Calculated properties

La$_2$Si$_2$O$_7$ glass, reaction La-O + NH3 → La-NH2 + H-O of one molecule with one La-O bond, at one 2.64 Å bond picked as typical, with the attacked La bonded to 8 O, and the leaving O to 1 Si and 3 La at angles of 94°, 98° and 113° to the bond; transition-state theory on r2SCAN+rVV10 (remark: not checked against measurements; a learned potential made the glass; other bonds change too; the attacked bond doesn't fully break; a higher saddle may lie on the way; no tunnelling or back reaction); log₁₀(k$_0$/s⁻¹) at 25 °C, with the zero-point term absorbed into the prefactor k$_0$ 13.8; log₁₀(k$_0$/s⁻¹) at 400 °C, with the zero-point term absorbed into the prefactor k$_0$ 13.4; log₁₀(k$_0$/s⁻¹) at 900 °C, with the zero-point term absorbed into the prefactor k$_0$ 13.3
hydrogenated amorphous silicon carbonitride (SiCN:H) with 21% H (modelled as Si46N32C26H28), reaction Si-H + HCl → Si-Cl + H2 of one molecule with one Si-H bond, at one 1.5 Å bond picked as typical, with the attacked Si bonded to H at 1.50, C at 1.78, C at 1.82 and C at 1.97 Å, and the leaving H to 1 Si; transition-state theory on r2SCAN+rVV10 (remark: not checked against measurements; the glass is a bond-switching model; other bonds change too; no tunnelling or back reaction); log₁₀(k$_0$/s⁻¹) at 25 °C, with the zero-point term absorbed into the prefactor k$_0$ 12.6; log₁₀(k$_0$/s⁻¹) at 400 °C, with the zero-point term absorbed into the prefactor k$_0$ 12.5; log₁₀(k$_0$/s⁻¹) at 900 °C, with the zero-point term absorbed into the prefactor k$_0$ 12.5